DFT results

- amorphous InGaZnO4 (cooled at 270 K/ps), Ga atom (bonded to 4 O; 2.37 Å from the defect) at interstitial H (charge -1; as a hydroxyl; nearest metals Ga at 2.4 Å, In at 2.6 Å, In at 2.6 Å, Zn at 3.0 Å and Ga at 3.2 Å): HSE06 on r²SCAN geometries (remark: such values missed their lab check; a learned potential made the glass; it may ionize in a larger cell; metals trap two of the electrons, and in HSE06 such forms are almost never as stable as charge +1; includes a lasting rearrangement of the glass) quadrupole coupling C_Q of ⁷¹Ga 18.6 MHz
- bare Ru(0001), reaction TaCl5 → TaCl4* + Cl* at a full inhibitor layer of aniline (bound by aniline → C6H6N* + ½ H2; 1.9 per nm²), less one molecule per cell,, 1.57 nm² cell, gas at 10 Pa: transition-state theory on optB88-vdW//r²SCAN+rVV10 (remark: not checked against measurements; the product can fall back, so it assumes a further step that takes 1 s; with estimated vibrations) log10 of the net rate per site in s⁻¹, ignoring competing reactions (250 °C) 4.0, log10 of the net rate per site in s⁻¹, ignoring competing reactions (400 °C) 3.6, log10 of the net rate per site in s⁻¹, ignoring competing reactions (550 °C) 3.2
- bare hexagonal La2O3(0001), Hf atom (in Cl3Hf; bonded to 3 Cl, and to 2 O of the surface) of the adsorbed product of the step HfCl4 → HfCl3* + Cl*, coverage 0.83 per nm²: r²SCAN+rVV10 (remark: the product may have lower forms) shortest bond length Hf-Cl 2.38 Å, longest bond length Hf-Cl 2.63 Å, shortest bond length Hf-O (to the surface) 1.91 Å, longest bond length Hf-O (to the surface) 1.99 Å, height above the adsorbate-free surface's top heavy atom 2.0 Å
- Si–Si bond cleavage in SiH$_2$(OH)-Si(SiH$_3$)$_2$GeH$_3$ (SiGe cluster model) by H2O in aqueous solution, 3 further explicit waters, in pure water, direct path with no adduct: PBE0-D3(BJ)/SMD//B3LYP-D4 (remark: this method missed its lab check; the change with temperature is unreliable) log10 of the Eyring rate per bond in s⁻¹ (80 °C, in pure water) 0.8, log10 of the Eyring rate per bond in s⁻¹ (160 °C, in pure water) 1.4
- gaseous POBr, name: bromooxophosphorus: ωB97X-D3(BJ) harmonic wavenumber (mode 1 of 3 in ascending order) 266 cm-1, harmonic wavenumber (mode 2 of 3 in ascending order) 437 cm-1, harmonic wavenumber (mode 3 of 3 in ascending order) 1330 cm-1
- gas-phase dissociative ionization e⁻ + GeMeI2 → GeI2 + CH3⁺ + 2 e⁻: ωB97M-V//ωB97X-D3(BJ) (remark: not checked against measurements) thermochemical threshold energy at 0 K 11.16 eV
- polar orthorhombic Hf$_{0.5}$Zr$_{0.5}$O$_2$ (space group 29) with a cation-site Ti fraction of 12.5%, (001) film at +2% biaxial strain, one quasi-random Hf14Zr14Ti4O64 cell: r²SCAN+rVV10 volume per cation site 33.99 Å³, mean polar displacement of the anions from their fluorite sites 0.221 Å, mean in-plane stress (positive if tensile) 6.4 GPa
- an isolated pair of neutral Na and Sc atoms, lowest electronic state found, spin-unrestricted: scalar-relativistic CCSD(T) (remark: unlike r2SCAN's) net number of unpaired spins (2.6 Å apart) 0.00